Q: What does hybrid DFT (HSE06) give for ordered Ba0.5Ca0.5ZnAl (No. 164) (remark: without LO-TO splitting)?
A: The highest phonon wavenumber at q = 0 (without LO–TO splitting) is 264 cm^-1.

Task: estimate the PET-OMat-S (machine-learned potential) result for Ba2V3O9 (No. 4) (+2.25% uniaxial strain along [001]) (remark: without LO-TO splitting).
Answer: highest phonon wavenumber at q = 0 (without LO–TO splitting) 885 cm^-1

Task: estimate the r²SCAN+D3(BJ) result for ZnI2 (No. 164) (remark: without LO-TO splitting).
Answer: highest phonon wavenumber at q = 0 (without LO–TO splitting) 161 cm^-1

Task: estimate the PBEsol+D3(BJ)-ATM result for VPt (No. 123) (-2% uniaxial strain along [001]) (remark: without LO-TO splitting).
Answer: highest phonon wavenumber at q = 0 (without LO–TO splitting) 257 cm^-1